{"compound": "InSeF", "space_group": "C2/m, monoclinic", "system": "nanosheet, thickness of 2 layers", "method": "r²SCAN+D3(BJ)", "ionization energy [eV]": 6.31}
{"compound": "ordered ZnS0.5Se0.5", "space_group": "Cm, monoclinic", "system": "neutral Zn vacancy (V_Zn) (site 2 of 6), 24-atom supercell", "method": "DFT (PBEsol)", "remark": "doubtful", "net spin moment of the cell [μB]": 0.291, "largest spin moment on one atom [μB]": 0.036}
{"compound": "TlSbF6", "space_group": "C2/m", "method": "DFT (PBEsol)", "hole mass (harmonic mean over directions) [m_e]": 2.087}
{"compound": "HfZrAg", "space_group": "I4mm, tetragonal", "method": "MACE-MPA-0 (machine-learned potential)", "remark": "without LO-TO splitting", "highest zone-center phonon frequency [cm-1]": 172}
{"compound": "Zr4PtCu", "system": "(100) slab, thickness ≈ 10 Å, Hf substituted for the outermost Zr", "method": "HSE06 hybrid DFT", "density of states within about 0.2 eV of the Fermi level [states/eV per atom]": 0.769}
{"compound": "La2HFCl4", "space_group": "C2/m, monoclinic", "method": "rVV10", "remark": "doubtful", "hole mass (harmonic mean over directions) [m_e]": 2.891}
{"compound": "Bi3SbS2Te4", "space_group": "Pm, monoclinic", "system": "nanosheet, 1 monolayer", "method": "PET-OMAD-S+D3(BJ) (machine-learned potential)", "cleavage energy [J/m2]": 0.69}
{"compound": "Ca2BN2F(001) surface", "space_group": "Pnma, orthorhombic", "system": "5.0 Å thick", "method": "WC", "remark": "doubtful: it includes the strain energy of another functional's geometry", "surface energy [J/m2]": 1.33}
{"compound": "CaRh2B2", "space_group": "Fddd", "system": "neutral B vacancy, 30-atom cell, from the pure elements", "method": "DFT (PBEsol)", "formation energy [eV]": 1.72}
{"compound": "CuCoNiO4", "space_group": "Imma, orthorhombic", "system": "neutral Ni-on-Co antisite (Ni_Co), supercell size: 28 atoms, reference: pure elements", "method": "r²SCAN+rVV10", "remark": "doubtful: it includes the strain energy of another functional's geometry", "formation energy [eV]": 0.64}
{"compound": "ordered W0.75Mo0.25Se1.25Te0.75", "space_group": "P1, triclinic", "system": "neutral W vacancy (V_W) (next to 3 Se and 3 Te), supercell size: 24 atoms, reference: pure elements", "method": "DFT-LDA", "remark": "doubtful: it includes the strain energy of another functional's geometry", "formation energy [eV]": 3.33}
{"compound": "Ta2Pd", "space_group": "Fmmm", "system": "(100) surface, 12.7 Å film", "method": "r²SCAN+SOC", "density of states within about 0.2 eV of the Fermi level [states/eV per atom]": 0.835}
{"compound": "Pd2AgSn", "space_group": "P4/mmm, tetragonal", "system": "neutral Pd-on-Sn antisite (Pd_Sn), 32-atom supercell", "method": "optB88-vdW", "density of states within about 0.4 eV of the Fermi level [states/eV per atom]": 0.388}
{"compound": "MnTiF6(001) surface", "space_group": "Fm-3m, cubic", "system": "11.9 Å thick", "method": "r2SCAN meta-GGA", "largest spin moment on one atom [μB]": 4.413}
{"compound": "WAu", "space_group": "Pm-3m", "system": "(110) surface, 13.6 Å film", "method": "DFT (PBEsol)", "work function [eV]": 5.11}
{"compound": "YSc2Zn", "space_group": "P4/mmm, tetragonal", "system": "Mg substituting for Zn (Mg_Zn), 1/8 substitution", "method": "HSE12", "density of states within about 0.4 eV of the Fermi level [states/eV per atom]": 0.726}